DFT results

1. Sn4Hg2SeS2Te3 [Pm]: DFT-LDA (remark: doubtful: it includes the strain energy of another functional's geometry) ΔHf -0.3 eV per atom
2. NbSnS4 [C2/m], sheet, 1-layer slab: rev-vdW-DF2 ΔHf -0.7 eV per atom
3. BaYPt2 [P4/mmm]: PET-OMAD-S (machine-learned potential) ΔHf -0.9 eV per atom
4. Zr3NbSe8 [R-3m]: DFT-LDA (remark: doubtful: it includes the strain energy of another functional's geometry) ΔHf -1.2 eV per atom
5. Rb4GaI5 [I4]: PET-OMat-S (machine-learned potential) ΔHf -1.4 eV per atom
6. ordered Ta0.25Nb0.75Mo [P2/m]: DFT (PBEsol) ΔHf -0.1 eV per atom
7. Ge3SeS2 [Ima2]: r2SCAN+rVV10 ΔHf -0.2 eV per atom
8. Cu3Ag4AuAl [Cm]: DFT-LDA (remark: doubtful: it includes the strain energy of another functional's geometry) ΔHf 0.0 eV per atom